In the lab, ZnIn2S4 (Fd-3m) shows a density of 4.74 g/cm³ (spinel, prepared at 40 kbar and 670 K, quenched). cubic spinel zinc indium sulfide was studied in r²SCAN+rVV10, where its D_calc equals 4.72 g/cm^3, its energy above the lowest-energy combination of other phases equals -9 meV/atom and its E_coh equals 3.59 eV atom⁻¹.
tetragonal CdBe4Te5 (space group I-4m2) was studied in r2SCAN, where its D_calc equals 5.25 g/cm^3, its energy above the lowest-energy combination of other phases equals 37 meV/atom and its E_coh equals 3.21 eV atom⁻¹.
tetragonal Ta4AsSe (space group P4mm) was studied in r²SCAN+rVV10, where its D_calc equals 13.34 g/cm^3, its E_coh equals 7.01 eV atom⁻¹ and its electronic DOS g(E_F) equals 0.34 per eV per atom.
trigonal RuPtSn2 (space group P-3m1) was studied in r2SCAN, where its D_calc equals 11.31 g/cm^3, its energy above the lowest-energy combination of other phases equals 72 meV/atom, its E_coh equals 4.92 eV atom⁻¹ and its electronic DOS g(E_F) equals 0.44 per eV per atom.
Within r²SCAN+rVV10, Nd3AsSe3 (space group I4132) is found to have a D_calc of 5.78 g/cm^3 and an energy above the lowest-energy combination of other phases of 71 meV/atom.
Within r²SCANh, monoclinic KBa11Mn23BP24 (space group Cm) is found to have a D_calc of 4.54 g/cm^3 and an energy above the lowest-energy combination of other phases of 35 meV/atom.
When Mg2Ni (P6222) is measured, the density is 3.43 g/cm³ (hexagonal, calculated from unit cell). hexagonal Mg2Ni (space group P6222) was studied in r2SCAN, where its D_calc equals 3.55 g/cm^3, its energy above the lowest-energy combination of other phases equals -31 meV/atom, its E_coh equals 2.81 eV atom⁻¹ and its electronic DOS g(E_F) equals 0.47 per eV per atom.
LiAlSi2As4 (space group P-42c) was studied in r2SCAN, where its D_calc equals 3.74 g/cm^3, its energy above the lowest-energy combination of other phases equals 30 meV/atom and its E_coh equals 3.60 eV atom⁻¹.
Measurements on BaSi2O5 (sanbornite (β), Pnma) find a density of 3.774 g/cm³ (X-ray density). monoclinic BaSi2O5 (barium disilicate) (space group C2/c) was studied in r2SCAN, where its D_calc equals 3.72 g/cm^3, its energy above the lowest-energy combination of other phases equals -3 meV/atom and its E_coh equals 6.37 eV atom⁻¹.
Li4Ag11Al (space group I4/mmm) was studied in r2SCAN, where its D_calc equals 7.88 g/cm^3, its energy above the lowest-energy combination of other phases equals 18 meV/atom, its E_coh equals 2.71 eV atom⁻¹ and its electronic DOS g(E_F) equals 0.27 per eV per atom.
Si5O(AsO4)6 (space group R-3) was studied in r2SCAN, where its D_calc equals 3.47 g/cm^3, its energy above the lowest-energy combination of other phases equals 32 meV/atom and its E_coh equals 5.03 eV atom⁻¹.
monoclinic AlNbTe2I5 (space group C2/m) was studied in r²SCAN+rVV10, where its D_calc equals 4.86 g/cm^3, its energy above the lowest-energy combination of other phases equals 31 meV/atom and its E_coh equals 3.11 eV atom⁻¹.